| formula | symmetry | case | theory | result |
|---|---|---|---|---|
| Rh$_2$Co$_3$Ni | C2/m | +2% [001] uniaxial strain, lateral dimensions fixed | GGA-PBEsol | magnetization M 1.11 Bohr magnetons per atom |
| Ta$_2$Ti$_3$C$_2$N$_3$ | P3m1 | - | r²SCAN | density ρ 9.007 g/cm^3; mean NN distance 2.188 Å; a-axis lattice constant 2.963 Å; unit-cell parameter c 13.86 Å; ⟨d⟩ from the Ti site to its 6 NNs 2.190 Å |